| Compound | Case | Functional | Remark | Result |
|---|---|---|---|---|
| 180°-twisted PtS2 bilayer with AbC AcB stacking | P_⊥ = 4 GPa, sites bottom → top, anions uppercase | optB86b-vdW | not checked against measurements; sensitive to the choice of valence shells | interlayer separation measured between the facing planes of atoms 2.454 Å |
| bilayer HfSe2 with parallel AbC AbC stacking | atomic planes listed from the bottom, A/B/C for anions and a/b/c for cations | LDA | not checked against measurements | interlayer separation measured between the facing planes of atoms 2.855 Å; interlayer shear mode frequency in the rigid-layer approximation 17.2 cm^-1; out-of-plane rigid-layer mode frequency 31.9 cm^-1 |